First-principles data

r²SCAN predicts that MoNiP<sub>3</sub>W (No. 12) has an electron occupation of the 5d subshell per tungsten atom of 5.2, a mean energy of the filled tungsten 5d states measured from the Fermi level of -3.51 eV, an electron occupation of the 4d subshell per molybdenum atom of 5.4, a mean energy of the filled molybdenum 4d states measured from the Fermi level of -3.23 eV, an electron occupation of the 3d subshell per nickel atom of 8.8 and a mean energy of the filled nickel 3d states measured from the Fermi level of -2.59 eV.